Task: estimate the RPBE//rev-vdW-DF2 result for CH$_{3}$N(CH$_{3}$)CH$_{2}$CHN(CH$_{3}$)CH$_{3}$ on the Ni/Si-terminated NiSi(010) surface (b < a < c setting) (remark: the same calculation in rev-vdW-DF2 missed its lab check).
Answer: formation energy relative to CH$_{4}$(g), NH$_{3}$(g) and H$_{2}$(g) 7.32 eV

Q: What does r2SCAN-D4//ωB97X-D3(BJ) give for the gas-phase dissociative ionization e⁻ + GeMe3(OSiH3) → GeMe3⁺ + SiH3O + 2 e⁻ (remark: not checked against measurements)?
A: The thermochemical reaction threshold ΔE(0 K) is 10.94 eV.

Q: What does PBEsol ΔSCF on r2SCAN+rVV10 geometries give for a surface O atom (bonded to 3 Al, and to Al of the adsorbate; 0.1 Å below the adsorbate-free surface's top heavy atom) beside intact adsorbed AlEt3 on bare α-Al$_{2}$O$_{3}$ (0001) substrate (coverage 0.73 × 10¹⁴ cm⁻²) (remark: its lab check passed, but had no case like this; at best metastable, as a reacted form is lower)?
A: The O 1s binding energy (referenced to the vacuum level of the adsorbate-free surface, calibrated to one measured line) is 536.30 eV and the O 1s core-level shift with respect to the substrate line is 0.84 eV.

Task: estimate the r2SCAN meta-GGA result for an O atom (bonded to 3 In at 2.02 to 2.12 Å) in amorphous InGaZnO4 of low density (4.75 g/cm³) (defect-free, quenched sample 3) (remark: such values missed their lab check; a learned potential made the glass).
Answer: ¹⁷O quadrupolar coupling constant C_Q 3.73 MHz and asymmetry parameter of the nuclear quadrupole interaction 0.66